DFT results

Calculations on V3B4(001) (Immm)/CoO(100) (Fm-3m) with r²SCAN+rVV10 yield an interface dipole of 0.06 eV.
Calculations on a bilayer with PbI2 on top of PtSSe with r²SCAN+rVV10 yield an interface dipole of -0.077 eV.
Calculations on P-3m1 Li2CeN2(0001) on R-3 CrGeTe3(0001) with r²SCAN+rVV10 yield an interface dipole of -2.25 eV.
Calculations on R-3c IrF3(10-11) on Fm-3m YN(100) with r²SCAN+rVV10 yield an interface dipole of 3.77 eV.
With r²SCAN+rVV10, we obtain for Ge4As2Te7(0001) (R-3m)/ZnGeO3(0001) (R-3) an interface dipole of -0.79 eV.
Calculations on Sb2TeSe2(0001) (R3m)/PtS2(0001) (P-3m1) with r²SCAN+rVV10 yield an interface dipole of -0.52 eV.
Calculations on CuAlS2(101) (I-42d)/ZnGeP2(101) (I-42d), lattice match 2 with r²SCAN+rVV10 yield an interface dipole of 0.24 eV.
With r²SCAN+rVV10, we obtain for CaCd2As2(0001) (P-3m1)/MgB4(100) (Pnma) an interface dipole of 0.26 eV.
With r²SCAN+rVV10, we obtain for In(110) (I4/mmm)/CaAl4O7(11-1) (C2/c) an interface dipole of -0.57 eV.
Calculations on Cmcm Pd3S(001) on P21/c La2SiO5(010) with r²SCAN+rVV10 yield an interface dipole of 1.47 eV.
With r²SCAN+rVV10, we obtain for a bilayer with InSe on top of PbBi2Te4 an interface dipole of 0.018 eV.
Calculations on PtSeS on PbFI with r²SCAN+rVV10 yield an interface dipole of 0.149 eV.